First-principles data

With PBEsol, we obtain for EuCo4Sb3 (P4/mmm) a density of states within about 0.2 eV of the Fermi energy of 0.949 states/eV per atom, a spin polarisation in the vicinity of the Fermi level of 31.33 % and a maximum spin magnetic moment on a single atom of 6.801 μB. With PBEsol, we obtain for GeSc₂HfO₆ (P6̄m2) a density of states within about 0.2 eV of the Fermi energy of 0.187 states/eV per atom. Calculations on In₂Ir₂Fe₂TiZr (P4̄m2) (on the lattice of ZrTiFe2Ir2Al2) with LDA yield a density of states within about 0.2 eV of the Fermi energy of 0.223 states/eV per atom. Calculations on Ni2In3 (P-3m1) (-1.2% uniaxial strain along [0001]) with r2SCAN yield a density of states within about 0.2 eV of the Fermi energy of 0.322 states/eV per atom and an applied uniaxial stress (σ > 0 for tension) of -2.192 GPa. Calculations on WSi₄C₅ (P3m1) with HSE06 yield a density of states within about 0.2 eV of the Fermi energy of 0.114 states/eV per atom. Calculations on calcium zinc silicide (CaZnSi) (P6₃/mmc) (-1.5% biaxial strain in the (0001) plane) with r2SCAN yield a density of states within about 0.2 eV of the Fermi energy of 0.242 states/eV per atom, an elastic strain energy of 5.541 meV per atom and a mean in-plane stress σ_∥ (positive = tensile) of -2.659 GPa. Calculations on Ba2MoAgO6 (C2/m) with LDA yield a density of states within about 0.2 eV of the Fermi energy of 0.337 states/eV per atom. With optB88-vdW+SOC, we obtain for Mg3Rh4Ga (P4/mmm) (remark: doubtful) a density of states within about 0.2 eV of the Fermi energy of 0.440 states/eV per atom. With BEEF-vdW, we obtain for TiNi3 (Pmmn) a density of states within about 0.2 eV of the Fermi energy of 0.544 states/eV per atom and an energy relative to the P63/mmc phase of 49.89 meV per atom. Calculations on TiTaSi₃C₅ (Cm) (-2% uniaxial strain along [001]) with PBEsol yield a density of states within about 0.2 eV of the Fermi energy of 0.201 states/eV per atom, an elastic strain energy of 4.995 meV per atom and an applied uniaxial stress (σ > 0 for tension) of -6.607 GPa. With PBEsol, we obtain for an atomically thin sheet of iron chloride (FeCl₂) (on the lattice of CuCl2) (remark: doubtful) a density of states within about 0.2 eV of the Fermi energy of 0.998 states/eV per atom. With BLYP, we obtain for palladium platinum boride (PdPtB) (P2/m) a density of states within about 0.2 eV of the Fermi energy of 0.260 states/eV per atom. Calculations on lead silicide (Pb₃Si) (Pmma) with WC yield a density of states within about 0.2 eV of the Fermi energy of 0.266 states/eV per atom. Calculations on the Zr-Ir-Co compound ZrIrCo (Imma) (-0.5% biaxial strain in the (010) plane) with PBEsol yield a density of states within about 0.2 eV of the Fermi energy of 1.113 states/eV per atom, an elastic strain energy of 1.102 meV per atom and a mean in-plane stress σ_∥ (positive = tensile) of -2.323 GPa. Calculations on Ta2TiMoSi4 (Pmm2) (+1% uniaxial strain along [010]) with HSE06 yield a density of states within about 0.2 eV of the Fermi energy of 0.296 states/eV per atom, an elastic strain energy of 1.259 meV per atom and an applied uniaxial stress (σ > 0 for tension) of 2.550 GPa. With LDA, we obtain for the Ru-Ni-Pt compound RuNiPt₆ (I4/mmm) a density of states within about 0.2 eV of the Fermi energy of 1.561 states/eV per atom. With MS-B86bl, we obtain for Pt5Ag (P4/mmm) a density of states within about 0.2 eV of the Fermi energy of 1.354 states/eV per atom. With PBEsol, we obtain for strontium aluminum tin germanide (Sr₃Al₂SnGe) (Imm2) a density of states within about 0.2 eV of the Fermi energy of 0.303 states/eV per atom. With vdW-DF-cx, we obtain for the Mn-Fe-Tl compound Mn₂Fe₃Tl₄ (P3̄m1) (at 12 GPa) a density of states within about 0.2 eV of the Fermi energy of 0.709 states/eV per atom, a spin polarisation in the vicinity of the Fermi level of -48.38 % and a maximum spin magnetic moment on a single atom of 3.139 μB. With WC, we obtain for a sheet of TiCl3 (+4% uniaxial strain along a shortest lattice vector) a density of states within about 0.2 eV of the Fermi energy of 0.938 states/eV per atom, a spin polarisation in the vicinity of the Fermi level of 100 % and a maximum spin magnetic moment on a single atom of 0.790 μB. With r2SCAN, we obtain for Pt5NiGeSi2 (I-4m2) a density of states within about 0.2 eV of the Fermi energy of 0.304 states/eV per atom. With r2SCAN, we obtain for the Mn-Cu-Ga compound Mn₂CuGa (F4̄3m) a density of states within about 0.2 eV of the Fermi energy of 0.452 states/eV per atom, an average v_F of 4.356 10⁵ m/s, a spin polarisation in the vicinity of the Fermi level of -14.14 % and a maximum spin magnetic moment on a single atom of 3.664 μB. Calculations on sodium uranium oxide (NaUO₄) (R3̄m) (+3.6% biaxial strain in the (0001) plane) with OFR2 yield a density of states within about 0.2 eV of the Fermi energy of 0.474 states/eV per atom, an elastic strain energy of 29.10 meV per atom and a mean in-plane stress σ_∥ (positive = tensile) of 9.265 GPa. Calculations on K2NbBr2I4 (I4/mmm) with r2SCAN yield a density of states within about 0.2 eV of the Fermi energy of 0.774 states/eV per atom.